DFT results

MgO (space group Fm-3m), Hf on Mg's site, charge 0, spin 1, about C2h symmetry, nucleus: O with 6 Mg at 2.10 to 2.11 Å, 3.64 Å from the atom with the most spin, mean of 4 alike
functional: DFT-HSE06
a_iso(¹⁷O): -7.05 MHz
¹⁷O anisotropic HFCC A_aniso (A∥ = A_iso + 2A_aniso): -0.40 MHz
nuclear quadrupole coupling constant of ¹⁷O: 0.18 MHz
nuclear quadrupole coupling asymmetry η: 0.41
local spin population from Voronoi analysis: 0.009 electrons
atomic s spin population ρ_s (PAW sphere): 0.001 electrons

amorphous InGaZnO4 of low density (5.24 g/cm³), O atom (of a hydroxyl; neighbours Zn at 1.90 Å (which has 4 O), In at 2.14 Å (5 O); H at 0.972 Å; 0.97 Å from the defect) at interstitial H (charge +1; as a hydroxyl; nearest metals Zn at 2.5 Å, In at 2.7 Å, Zn at 3.0 Å, Zn at 3.1 Å and Ga at 3.4 Å)
functional: LAK on r2SCAN geometries
remark: such values missed their lab check; a learned potential made the glass; includes a lasting rearrangement of the glass
¹⁷O quadrupolar coupling constant C_Q: 6.88 MHz
asymmetry parameter of the nuclear quadrupole interaction: 0.79

orthorhombic Cu3Al (space group Pmmn), one extra Al atom, having taken the site of one Cu, which it pushed off, with the a axis shorter than b
functional: PBEsol + defect scattering theory
remark: not checked against measurements; may not be converged with the cell's size; a host atom left its site as it relaxed; may depend on the cell's size; another form has nearly the same energy
direction-averaged residual resistivity per atomic percent in the dilute limit: 8.48 μΩ cm per at.%

GaAs, complex of an As vacancy and a substitutional Si impurity at the Ga site (V(As)–Si(Ga)), in its lowest form at each charge
functional: DD-r2SCAN
lowest principal elastic dipole moment at charge 0 (positive sign: defect expands the lattice): -17.7 eV
intermediate eigenvalue of the elastic dipole tensor in charge state 0 (positive for lattice expansion): -6.6 eV
P_1 in the 0 charge state (elastic dipole principal values ordered P_1 ≥ P_2 ≥ P_3, positive for dilatation of the crystal): 1.0 eV

hydroxylated monoclinic HfO2(-111), with 2.3 terminal OH and 2.3 bridging OH per nm², band of the umbrella of CH3 bonded to C (one mode per cell) at the reacting site after the step O-H* + Si(nPr)Cl3 → O-Si(nPr)Cl2* + HCl, 1.3 nm² cell
functional: rev-vdW-DF2
remark: such values missed their lab check in r2SCAN+rVV10; the product may have lower forms
ν̃_harm: 1357 cm⁻¹

Zn substituting for Hf near the a-HfO2/a-InGaZn4O7 interface, 2.5 Å into the amorphous HfO2 from interface 1, at a site bonded to 7 O
functional: DFT-r2SCAN
remark: one site in one model; involves a charge at which the stack's own anions bond to each other; not converged with the cell's size; the same calculation in HSE06 missed its lab check
effective correlation energy U_eff at charge state +1: -0.77 eV

4H-SiC (space group P63mc), vacancy of Si next to interstitial O, on the hexagonal site of Si, net spin 1 μB at charge +1 and 0 μB at charge 0
functional: HSE06 + one-dimensional multiphonon theory
remark: the same atoms are lower as another defect; the spin is unsure; may be a broken-symmetry spin state; the carrier changes its orbital on the way; such values missed their lab check badly, and real capture can be far faster
direct MPE hole capture cross section at room temperature (initial charge 0): 1e-15 cm²
direct MPE hole capture cross section at 150 K (initial charge 0): 1.4e-15 cm²
direct MPE hole capture cross section at 450 K (initial charge 0): 8.8e-16 cm²
direct multiphonon rate coefficient for hole capture at room temperature into the defect with initial charge q = 0: 9.2e-09 cm³/s
E_a(σ_p) near 300 K, q = 0 before capture: -0.01 eV

polar orthorhombic (Pca21) HfO2 with Ce on 12.5% of the cation sites, (111) film at -2% biaxial strain, one quasi-random Hf28Ce4O64 cell, lowest unconstrained path found for polarization reversal in 32 formula units
functional: HSE06 on r2SCAN+rVV10 geometries
remark: not checked against measurements; the saddle is unconfirmed
ΔE_sw (switching barrier): 18.3 meV per formula unit